Computed values

Within r2SCAN+rVV10, a loss peak (mostly the O-H stretch of OH bonded to Hf and Si) in the infrared difference spectrum (after less before, reacting groups only, field normal to the surface, 20 cm-1 line width) of the step O-H* + (O)2HfCl2* → (O)3HfCl* + HCl (earlier: HfCl4 binds at O-H and loses Cl as HCl, then the grafted group loses Cl as HCl to another O-H) on amorphous SiO2 surface model (OH coverage = 4.1 nm⁻²) (lateral cell size 1.5 nm²) (remark: not checked against measurements; one small patch, and a learned potential made the glass; the product may have lower forms) is found to have a loss of infrared intensity per cell, expressed as that of a single line of equal height of 55 km/mol.
Within LC-ωPBE-D3(BJ)/SMD//B3LYP-D4, the aqueous cleavage of the Si-O bond of Si(NHSiH3)2(OH)-OSiH3 (a cluster model of silicon oxynitride) by HF (3 further explicit waters, etchant at 1 mol/L, associative path) (remark: this method missed its lab check; the change with temperature is unreliable) is found to have a log₁₀(k_TST/s⁻¹) per bond (80 °C, [etchant] = 1 M) of 3.1.
Within DFT-r2SCAN, an O atom (neighbours Zn at 1.84 Å (which has 3 O), Ga at 1.86 Å (4 O), Zn at 1.90 Å (4 O); 3.05 Å from the defect) at an O vacancy (charge +2; the missing O was bonded to 2 Ga and 1 Zn; nearest metals Zn at 2.8 Å, Ga at 3.0 Å, Ga at 3.1 Å, Ga at 3.1 Å and Zn at 3.1 Å) in underdense amorphous InGaZnO4 of density 5.24 g/cm³ (remark: such values missed their lab check; a learned potential made the glass; includes a lasting rearrangement of the glass) is found to have a C_Q(¹⁷O) of 6.14 MHz and a η (EFG) of 0.26.
An O atom (bonded to 3 In and 1 Zn; 3.91 Å from the defect) at interstitial H (charge -1; as H on metal; nearest metals In at 1.8 Å, Ga at 2.2 Å, Ga at 2.7 Å, Zn at 3.1 Å and In at 3.1 Å) in amorphous InGaZnO_x (In/Ga/Zn molar ratio 1/2/1) was studied in HSE06 on r2SCAN geometries (remark: such values missed their lab check; a learned potential made the glass; usually not the lowest form at this charge), where its C_Q(¹⁷O) equals 2.38 MHz.
Within r2SCAN on r2SCAN+rVV10 geometries, a C atom (bonded to 2 H, N and C; one of 2 alike) of intact adsorbed trimethyl(pyrrolidino)silane on bare, unpassivated (100) TiN (surface coverage 0.86 nm⁻²) is found to have a Bader effective charge of carbon in the ground state of 0.36 e and a spread of the C 1s initial-state shifts across like atoms (highest minus lowest) of 0.11 eV.
Within r2SCAN (VASP), Zr on Si's site at the I3 (T2) stacking fault on (0001) in Si (P63/mmc) (charge 0) is found to have a Q_Bader(Zr), site nearest the fault plane of 1.4 e, a d_min(Zr–Si) at the site closest to the fault plane of 2.537 Å, an off-site shift Δr(Zr) at the site closest to the fault of 0.91 Å, a QTAIM charge of Zr at a site remote from the fault of 1.3 e, a smallest zirconium–silicon separation well away from the fault of 2.550 Å and an off-center displacement of Zr far from the fault of 1.05 Å.
Within r2SCAN ΔSCF, an O atom (neighbours Ga at 1.84 Å (which has 4 O), Ga at 1.96 Å (5 O), Zn at 2.02 Å (4 O); 1.92 Å from the defect) at an O vacancy (charge +2; the missing O was bonded to 2 Ga and 1 Zn; nearest metals Ga at 1.9 Å, Ga at 2.0 Å, Zn at 2.2 Å, Zn at 3.1 Å and Ga at 3.2 Å) in amorphous GaZnO_x (Ga/Zn = 1/1) (remark: not checked against measurements; a learned potential made the glass; without the cell's charged background, about 0.2 eV higher per unit of positive charge) is found to have an EB(O 1s) − ⟨EB(O 1s, defect-free film)⟩ of 0.25 eV.
the dissociative (e,2e) reaction of gas-phase RhF2Cl leading to neutral RhF2 and the Cl⁺ ion was studied in B2GP-PLYP-D3(BJ)//ωB97X-D3(BJ) (remark: not checked against measurements), where its thermodynamic threshold energy at 0 K equals 14.87 eV.
Within DD-r2SCAN, Si-site Se in zinc-blende Si0.5Ge0.5 (F-43m, no. 216) (atomically ordered alloy, net magnetization 0 μB/cell (q = +2), 1 μB/cell (q = +1)) (remark: such values missed their lab check) is found to have a relaxation energy in charge state +2, from the equilibrium geometry of charge state +1 of 0.03 eV, a Huang–Rhys factor for lattice relaxation after the charge-state change +1 → +2, evaluated in charge state +2 of 1.2, an effective phonon energy ħΩ in charge state +2, along the +2/+1 configuration coordinate of 27 meV, a relaxation energy in charge state +1, from the equilibrium geometry of charge state +2 of 0.03 eV, a Huang–Rhys factor for lattice relaxation after the charge-state change +2 → +1, evaluated in charge state +1 of 1.2 and an effective phonon energy ħΩ in charge state +1, along the +2/+1 configuration coordinate of 27 meV.
Within DFT-r2SCAN, an O atom (bonded to 2 In and 1 Zn; 3.31 Å from the defect) at an O vacancy holding two H (charge +2; as one H on metal and a hydroxyl; the missing O was bonded to 3 In and 1 Zn; nearest metals In at 1.9 Å, In at 2.3 Å, Zn at 2.6 Å, In at 2.8 Å and In at 3.4 Å) in amorphous InGaZnO_x (In/Ga/Zn molar ratio 10/1/1) (remark: not checked against measurements; a learned potential made the glass; without the cell's charged background, about 0.2 eV higher per unit of positive charge; with the core hole its sign may differ) is found to have an initial-state ΔBE(O 1s) vs. the O mean in the defect-free film of -0.59 eV and a ΔEB(O 1s, initial state) with respect to the same site in the defect-free cell of -0.07 eV.
hexagonal Laves phase LaOs2 (geometry optimized at the r²SCAN level) was studied in HSE06 + Boltzmann transport with a constant mean free path (remark: the same calculation in r2SCAN missed its lab check), where its nH(295 K) from the magnitude of the mean Hall coefficient equals 12.3 ×10²² cm⁻³ and its Hall mobility per nm of mean free path at 295 K equals 0.367 cm2/V·s.
wz-GaN:Mg,Hf with 25% Mg and 25% Hf as percentages of all cation sites (unstressed, disorder represented by a single Ga24Mg12Hf12N48 quasirandom cell) was studied in r2SCAN+rVV10, where its volume per cation equals 25.02 Å^3, its c/a axial ratio equals 1.554 and its mean dimensionless internal parameter, u equals 0.3891.